Simulation summary

Crystal  Symmetry  System  Method  DOS near EF (about ±0.4 eV) [states/eV per atom]
Pt2Pd2GeSi  Cm  -  r2SCAN  0.283
RbTiPBr2  P-6m2  neutral Cu interstitial, 35-atom cell  LDA  0.322
Ge2SiC  Cm  -  revPBE+D3(BJ)  0.212
Pt3S2Se4  C2/m  -  rev-vdW-DF2  0.247